Calculated properties

Formula, Space group, Method, "Electrons per atom (filled shells, Rb 4p)", "Band centre from the valence band top (filled shells, Rb 4p) [eV]", "Electrons per atom (filled shells, K 3p)", "Band centre from the valence band top (filled shells, K 3p) [eV]", "Electrons per atom (filled shells, Rh 4d)", "Band centre from the valence band top (filled shells, Rh 4d) [eV]"
RbK2RhH6, Fm-3m, r²SCAN, 6.0, -10.74, 6.0, -13.21, 8.3, -0.86